{"formula": "orthorhombic Al1 Cu6 Ti1", "sg": "Pmm2, no. 25", "case": "neutral vacant Cu site (Va_Cu) (site 1 of 4), supercell of 32 atoms", "xc": "PBEsol", "N(E) within ~0.4 eV of E_F [states/eV per atom]": 0.475}
{"formula": "rhombohedral Ga1 Hg2 Pb2 Pt1", "sg": "R-3m, no. 166", "xc": "PBE", "minimum optical phonon frequency ω_min at the Γ point (imaginary modes negative) [cm^-1]": 26.82}